DFT results

PBEsol gives a (110)-oriented ordered Zr$_{0.8}$Ti$_{0.2}$N surface (space group I4/m) (5.0 Å film) a N(E) within ~0.2 eV of E$_{F}$ of 0.464 states/eV per atom.